Computed values

compound & space group & case & theory & remark & result \\
\hline
Ni$_{8}$Al$_{2}$P & Immm & uniaxial strain ε = -1.2% along [100] & DFT-r2SCAN & - & longest distance from P to its first shell of neighbours 2.354 Å; mean transverse strain 0.315 % \\
Y$_{3}$Sc$_{3}$RhPbSi & P$\bar{6}$ & biaxially strained by -1.2% in the (0001) plane & DFT-r2SCAN & - & volume 23.8 Å³/atom \\
Pt$_{3}$Ni$_{3}$Cd$_{2}$ & Pmmm & - & SevenNet-0 (machine-learned potential) & - & shear modulus (Hill average) 43.93 GPa; Young's modulus (Hill average) 121.4 GPa; Poisson's ratio (Hill average) 0.382; longitudinal speed of sound in a polycrystal 4.076 km/s; transverse speed of sound in a polycrystal 1.783 km/s; elastic Debye temperature 244.1 K \\
monoclinic Ba2SrCdTe4 & P2/m & - & DFT-r2SCAN & - & volume 38.4 Å³/atom \\
MoCu & Pm$\bar{3}$m & - & PET-OMAD-S (machine-learned potential) & - & formation energy 0.49 eV/atom \\
Cu$_{2}$ZnZrSe$_{4}$ & C2 & - & DFT-PBEsol & - & calculated band gap 0.83 eV \\
CoPd$_{4}$Ni$_{2}$Cu & P4mm & - & DFT-r2SCAN & doubtful: the result may have an error that comes from the set-up or the analysis & lowest optical phonon at the zone centre (negative if imaginary) -87.98 cm⁻¹ \\
ZnRhF6 & R-3 & - & mTASK & - & largest spin moment on one atom 0.845 μB \\